Simulation summary

optB86b-vdW predicts that InSn (space group Pmmn) has a V/N of 27 Å3/atom.
r2SCAN gives Cd2SSe (space group Pmc21) a V/N of 27 Å3/atom.
PBEsol predicts that BeSe4Zn3 (space group P-43m) has a V/N of 21 Å3/atom.
PBEsol gives Si2GeS6 (space group Fdd2) a V/N of 26 Å3/atom.
HSE06 gives C4NbTaTi2 (space group Pmmm) a V/N of 11 Å3/atom.
MACE-MPA-0 (machine-learned potential) predicts that AlO3Ti (space group R-3) has a V/N of 10 Å3/atom.
r2SCAN predicts that CaHP (space group Pnma) has a V/N of 18 Å3/atom.
HSE12 gives Ag4ScTi3 (space group I4mm) a V/N of 18 Å3/atom.